First-principles data

| Crystal | Space group | Case | Method | Remark | Result |
|---|---|---|---|---|---|
| SnSi$_{7}$ | P$\bar{4}$3m | +0.5% biaxial strain in the (001) plane | DFT (LDA) | without LO-TO splitting | highest zone-center phonon frequency 483 cm-1 |
| Nb$_{4}$CN$_{3}$ | Imm2 | +2.4% uniaxial strain along [010] | DFT-PBEsol | - | lattice constant a 2.945 Å; lattice constant b 11.66 Å; lattice constant c 5.099 Å; density 8.074 g/cm³; mean distance to the nearest neighbour 2.235 Å; shortest distance from C to its first shell of neighbours 2.232 Å |
| CoNiSi$_{4}$ | R$\bar{3}$m | -2.4% uniaxial strain along [0001] | GFN1-xTB (tight binding) | - | volume 14.1 Å³/atom |
| BiScAl$_{2}$O$_{6}$ | I$\bar{4}$2m | - | DFT (LDA) | - | computed smallest direct gap 2.691 eV |